cubic ordered Cs0.25Rb0.75H (space group Pm-3m) was studied in DFT-r2SCAN, where its energy of mixing ΔE_mix (reference states: RbH and CsH, both in space group Fm-3m) equals 10.69 meV per atom. orthorhombic GeSi4C(010) (space group Imm2) (7.3 Å slab) was studied in MS2, where its work function φ equals 4.8 eV. monoclinic Y2GeSiO7 (space group Cm) was studied in DFT-PBE, where its calculated bandgap energy equals 4.4 eV. An antimony dopant on a tin site (14-fold site) in tetragonal Ni4AgCuSn2 (space group P4/mmm) (dopant: Sb, 25%) was studied in DFT-PBE, where its average distance from the dopant site to its 14 nearest neighbors equals 2.829 Å and its ΔV_atom/V_atom equals 0.182 %.